Simulation summary

sinoite (Si2N2O), oxygen divacancy (V_{O}–V_{O}) | HSE06 (remark: v_O–v_O(+4) may not be converged) | binding energy (positive if they attract) (v_O(+2) + v_O(+2) → v_O–v_O(+4)) -1.82 eV
alpha-quartz SiO2, silicon–oxygen divacancy (V_{Si}–V_{O}) | r²SCAN (remark: a lower state of v_O–v_Si(+2) may be missing; v_O–v_Si(+2) may not be converged) | binding energy (positive if they attract) (v_O(+2) + v_Si(0) → v_O–v_Si(+2)) 3.62 eV
cubic Sc2O3, N–Mg complex (N_{O}–Mg_{Sc}) | HSE06 (remark: Mg_Sc–N_O(+4) can rearrange into a lower defect; the host may rearrange around Mg_Sc–N_O(+4)) | binding energy (positive if they attract) (Mg_Sc(0) + N_O(+4) → Mg_Sc–N_O(+4)) 1.54 eV
bixbyite Y2O3, vacancy–Hf complex (V_{Y}–Hf_{Y}) | r²SCAN | binding energy (positive if they attract) (Hf_Y(+1) + v_Y(-3) → Hf_Y–v_Y(-2)) 1.06 eV
alpha-quartz GeO2 (P3121), N–N complex (N_{O}–N_{O}) | HSE06 | binding energy (positive if they attract) (N_O(0) + N_O(+1) → N_O–N_O(+1)) 2.91 eV | binding energy (positive if they attract) (N_O(0) + N_O(0) → N_O–N_O(0)) 1.20 eV | binding energy (positive if they attract) (N_O(-1) + N_O(-1) → N_O–N_O(-2)) -0.51 eV
zinc-blende GaAs (F-43m), N on As's site next to interstitial H | HSE06 (remark: the host may rearrange around N_As–H_i(-1)) | binding energy (positive if they attract) (N_As(0) + H_i(-1) → N_As–H_i(-1)) 1.06 eV
monoclinic HfO2, Cu–S complex (Cu_{i}–S_{O}) | PBE0 (remark: a level of S_O–Cu_i may be missing) | binding energy (positive if they attract) (S_O(+2) + Cu_i(+2) → S_O–Cu_i(+4)) -0.54 eV | binding energy (positive if they attract) (S_O(0) + Cu_i(+2) → S_O–Cu_i(+2)) 0.50 eV | binding energy (positive if they attract) (S_O(0) + Cu_i(+1) → S_O–Cu_i(+1)) 0.79 eV | binding energy (positive if they attract) (S_O(0) + Cu_i(-1) → S_O–Cu_i(-1)) 0.96 eV
zinc-blende SiGe (F-43m), B on Si's site next to P on Si's site, an ordered alloy | HSE06 (remark: B_Si–P_Si(0) can rearrange into a lower defect; B_Si(-1) can rearrange into a lower defect; P_Si(+1) can rearrange into a lower defect) | binding energy (positive if they attract) (Fermi level at the valence band's top) 0.31 eV | binding energy (positive if they attract) (Fermi level at mid-gap) 0.31 eV | binding energy (positive if they attract) (Fermi level at the conduction band's bottom) 0.31 eV | binding energy (positive if they attract) (between neutral defects) 1.40 eV
hafnon (HfSiO4), Al–Al complex (Al_{Si}–Al_{Si}) | r²SCAN | binding energy (positive if they attract) (Al_Si(0) + Al_Si(0) → Al_Si–Al_Si(0)) 0.02 eV | binding energy (positive if they attract) (Al_Si(-1) + Al_Si(-1) → Al_Si–Al_Si(-2)) -0.25 eV
2H-AlN, Y–Li complex (Y_{Al}–Li_{Al}) | r²SCAN (remark: the host may rearrange around Li_Al–Y_Al(+2)) | binding energy (positive if they attract) (Li_Al(+1) + Y_Al(+1) → Li_Al–Y_Al(+2)) 0.29 eV
beta-Si3N4, Hf–Al complex (Hf_{Si}–Al_{Si}) | HSE06 (remark: some electrons of Al_Si–Hf_Si(-3) may be the host's own; some electrons of Hf_Si(-2) may be the host's own) | binding energy (positive if they attract) (Al_Si(-1) + Hf_Si(-2) → Al_Si–Hf_Si(-3)) -0.83 eV
diamond (C), Mg–Be complex (Mg_{C}–Be_{C}) | HSE06 | binding energy (positive if they attract) (Fermi level at the valence band's top) 5.61 eV | binding energy (positive if they attract) (Fermi level at mid-gap) 4.48 eV | binding energy (positive if they attract) (Fermi level at the conduction band's bottom) -1.08 eV | binding energy (positive if they attract) (between neutral defects) 6.65 eV
BN (F-43m), S–C complex (S_{N}–C_{B}) | HSE06 (remark: C_B–S_N can rearrange into a lower defect) | binding energy (positive if they attract) (C_B(+1) + S_N(+1) → C_B–S_N(+2)) -0.57 eV | binding energy (positive if they attract) (C_B(0) + S_N(+1) → C_B–S_N(+1)) 0.71 eV
diamond cubic Si (Fd-3m), H–C complex (H_{i}–C_{Si}) | HSE06 | binding energy (positive if they attract) (C_Si(0) + H_i(+1) → C_Si–H_i(+1)) 0.45 eV | binding energy (positive if they attract) (C_Si(0) + H_i(0) → C_Si–H_i(0)) 1.17 eV | binding energy (positive if they attract) (C_Si(0) + H_i(-1) → C_Si–H_i(-1)) 0.70 eV
monoclinic ZrO2 (P21/c), Y–Mg complex (Y_{Zr}–Mg_{Zr}) | HSE06 (remark: the host may rearrange around Mg_Zr–Y_Zr(+2); the host may rearrange around Mg_Zr(+2); the host may rearrange around Y_Zr(+1)) | binding energy (positive if they attract) (Fermi level at the host's own trapped hole's level) 0.74 eV
cubic GaP, vacancy–Zn complex (V_{Ga}–Zn_{Ga}) | HSE06 (remark: Zn_Ga–v_Ga can rearrange into a lower defect; v_Ga can rearrange into a lower defect) | binding energy (positive if they attract) (Zn_Ga(-1) + v_Ga(-2) → Zn_Ga–v_Ga(-3)) -0.41 eV | binding energy (positive if they attract) (Zn_Ga(-1) + v_Ga(-3) → Zn_Ga–v_Ga(-4)) -1.01 eV